DFT results

NiPtO3 in C2/m
functional: r²SCAN+U
remark: without scattering by spins
lattice thermal conductivity along the a axis at room temperature from the Boltzmann transport equation with r2SCAN+U: 15.23 W/(m·K)
lattice contribution to the thermal conductivity along b at room temperature (Peierls–Boltzmann equation, r2SCAN with a Hubbard U correction): 15.38 W/(m·K)
r²SCAN+U Boltzmann transport lattice thermal conductivity κ_lat along [001] at room temperature: 12.58 W/(m·K)
lattice thermal conductivity along the most conductive direction at room temperature (BTE, r2SCAN+U): 15.38 W/(m·K)
directionally averaged isotopically pure lattice thermal conductivity κ_lat at room temperature from the Boltzmann transport equation with r²SCAN+U: 14.31 W/(m·K)

MgNiO2 in I41/amd
functional: r²SCAN+U
remark: without scattering by spins
lattice thermal conductivity along the a axis at room temperature from the Boltzmann transport equation with r2SCAN+U: 37.86 W/(m·K)
lattice contribution to the thermal conductivity along b at room temperature (Peierls–Boltzmann equation, r2SCAN with a Hubbard U correction): 37.86 W/(m·K)
r²SCAN+U Boltzmann transport lattice thermal conductivity κ_lat along [001] at room temperature: 35.87 W/(m·K)
lattice thermal conductivity along the most conductive direction at room temperature (BTE, r2SCAN+U): 37.86 W/(m·K)
directionally averaged isotopically pure lattice thermal conductivity κ_lat at room temperature from the Boltzmann transport equation with r²SCAN+U: 38.25 W/(m·K)

NaAgCu2O4 in P-1
functional: r²SCAN+U
remark: without scattering by spins
lattice thermal conductivity along the a axis at room temperature from the Boltzmann transport equation with r2SCAN+U: 16.14 W/(m·K)
lattice contribution to the thermal conductivity along b at room temperature (Peierls–Boltzmann equation, r2SCAN with a Hubbard U correction): 7.76 W/(m·K)
r²SCAN+U Boltzmann transport lattice thermal conductivity κ_lat along [001] at room temperature: 13.09 W/(m·K)
lattice thermal conductivity along the most conductive direction at room temperature (BTE, r2SCAN+U): 19.82 W/(m·K)
directionally averaged isotopically pure lattice thermal conductivity κ_lat at room temperature from the Boltzmann transport equation with r²SCAN+U: 12.32 W/(m·K)

Hg2Ni3TeO8 in P2/c
functional: r²SCAN+U
remark: without scattering by spins
lattice thermal conductivity along the a axis at room temperature from the Boltzmann transport equation with r2SCAN+U: 14.31 W/(m·K)
lattice contribution to the thermal conductivity along b at room temperature (Peierls–Boltzmann equation, r2SCAN with a Hubbard U correction): 7.84 W/(m·K)
r²SCAN+U Boltzmann transport lattice thermal conductivity κ_lat along [001] at room temperature: 10.14 W/(m·K)
lattice thermal conductivity along the most conductive direction at room temperature (BTE, r2SCAN+U): 14.69 W/(m·K)
directionally averaged isotopically pure lattice thermal conductivity κ_lat at room temperature from the Boltzmann transport equation with r²SCAN+U: 10.80 W/(m·K)

NiGaAlO4 in Imma
functional: r²SCAN+U+rVV10
remark: without scattering by spins
lattice thermal conductivity along the a axis at room temperature from the Boltzmann transport equation with r2SCAN+U: 27.97 W/(m·K)
lattice contribution to the thermal conductivity along b at room temperature (Peierls–Boltzmann equation, r2SCAN with a Hubbard U correction): 27.91 W/(m·K)
r²SCAN+U Boltzmann transport lattice thermal conductivity κ_lat along [001] at room temperature: 27.42 W/(m·K)
directionally averaged isotopically pure lattice thermal conductivity κ_lat at room temperature from the Boltzmann transport equation with r²SCAN+U: 28.27 W/(m·K)
lattice thermal conductivity along the most conductive direction at room temperature (BTE, r2SCAN+U): 27.97 W/(m·K)

MgNi2O3 in Immm
functional: r²SCAN+U
remark: without scattering by spins
lattice thermal conductivity along the a axis at room temperature from the Boltzmann transport equation with r2SCAN+U: 38.09 W/(m·K)
lattice contribution to the thermal conductivity along b at room temperature (Peierls–Boltzmann equation, r2SCAN with a Hubbard U correction): 35.08 W/(m·K)
r²SCAN+U Boltzmann transport lattice thermal conductivity κ_lat along [001] at room temperature: 32.53 W/(m·K)
lattice thermal conductivity along the most conductive direction at room temperature (BTE, r2SCAN+U): 38.09 W/(m·K)
directionally averaged isotopically pure lattice thermal conductivity κ_lat at room temperature from the Boltzmann transport equation with r²SCAN+U: 36.38 W/(m·K)

LaNiO2(O2) in P-1
functional: r²SCAN+U
remark: without scattering by spins
lattice thermal conductivity along the a axis at room temperature from the Boltzmann transport equation with r2SCAN+U: 7.47 W/(m·K)
lattice contribution to the thermal conductivity along b at room temperature (Peierls–Boltzmann equation, r2SCAN with a Hubbard U correction): 6.99 W/(m·K)
r²SCAN+U Boltzmann transport lattice thermal conductivity κ_lat along [001] at room temperature: 5.48 W/(m·K)
lattice thermal conductivity along the most conductive direction at room temperature (BTE, r2SCAN+U): 10.17 W/(m·K)
directionally averaged isotopically pure lattice thermal conductivity κ_lat at room temperature from the Boltzmann transport equation with r²SCAN+U: 7.20 W/(m·K)

SrCaCr(PO4)2 in P-1
functional: r²SCAN+U
remark: without scattering by spins
lattice thermal conductivity along the a axis at room temperature from the Boltzmann transport equation with r2SCAN+U: 1.99 W/(m·K)
lattice contribution to the thermal conductivity along b at room temperature (Peierls–Boltzmann equation, r2SCAN with a Hubbard U correction): 1.96 W/(m·K)
r²SCAN+U Boltzmann transport lattice thermal conductivity κ_lat along [001] at room temperature: 2.04 W/(m·K)
lattice thermal conductivity along the most conductive direction at room temperature (BTE, r2SCAN+U): 2.45 W/(m·K)
directionally averaged isotopically pure lattice thermal conductivity κ_lat at room temperature from the Boltzmann transport equation with r²SCAN+U: 2.03 W/(m·K)

stranskiite (CuZn2(AsO4)2)
functional: r²SCAN+U
remark: without scattering by spins
lattice thermal conductivity along the a axis at room temperature from the Boltzmann transport equation with r2SCAN+U: 7.30 W/(m·K)
lattice contribution to the thermal conductivity along b at room temperature (Peierls–Boltzmann equation, r2SCAN with a Hubbard U correction): 6.07 W/(m·K)
r²SCAN+U Boltzmann transport lattice thermal conductivity κ_lat along [001] at room temperature: 4.53 W/(m·K)
lattice thermal conductivity along the most conductive direction at room temperature (BTE, r2SCAN+U): 7.60 W/(m·K)
directionally averaged isotopically pure lattice thermal conductivity κ_lat at room temperature from the Boltzmann transport equation with r²SCAN+U: 5.84 W/(m·K)

V3Si2O8 in Pc
functional: r²SCAN+U
remark: without scattering by spins
lattice thermal conductivity along the a axis at room temperature from the Boltzmann transport equation with r2SCAN+U: 14.86 W/(m·K)
lattice contribution to the thermal conductivity along b at room temperature (Peierls–Boltzmann equation, r2SCAN with a Hubbard U correction): 14.59 W/(m·K)
r²SCAN+U Boltzmann transport lattice thermal conductivity κ_lat along [001] at room temperature: 14.71 W/(m·K)
lattice thermal conductivity along the most conductive direction at room temperature (BTE, r2SCAN+U): 14.93 W/(m·K)
directionally averaged isotopically pure lattice thermal conductivity κ_lat at room temperature from the Boltzmann transport equation with r²SCAN+U: 14.66 W/(m·K)

Li2Mn2OF6 in P-1
functional: r²SCAN+U
remark: without scattering by spins
lattice thermal conductivity along the a axis at room temperature from the Boltzmann transport equation with r2SCAN+U: 2.07 W/(m·K)
lattice contribution to the thermal conductivity along b at room temperature (Peierls–Boltzmann equation, r2SCAN with a Hubbard U correction): 2.36 W/(m·K)
r²SCAN+U Boltzmann transport lattice thermal conductivity κ_lat along [001] at room temperature: 2.04 W/(m·K)
lattice thermal conductivity along the most conductive direction at room temperature (BTE, r2SCAN+U): 2.61 W/(m·K)
directionally averaged isotopically pure lattice thermal conductivity κ_lat at room temperature from the Boltzmann transport equation with r²SCAN+U: 2.30 W/(m·K)

FeAlTiO5 in Cmc2_1
functional: r²SCAN+U
remark: without scattering by spins
lattice thermal conductivity along the a axis at room temperature from the Boltzmann transport equation with r2SCAN+U: 10.12 W/(m·K)
lattice contribution to the thermal conductivity along b at room temperature (Peierls–Boltzmann equation, r2SCAN with a Hubbard U correction): 9.63 W/(m·K)
r²SCAN+U Boltzmann transport lattice thermal conductivity κ_lat along [001] at room temperature: 12.14 W/(m·K)
lattice thermal conductivity along the most conductive direction at room temperature (BTE, r2SCAN+U): 12.14 W/(m·K)
directionally averaged isotopically pure lattice thermal conductivity κ_lat at room temperature from the Boltzmann transport equation with r²SCAN+U: 10.65 W/(m·K)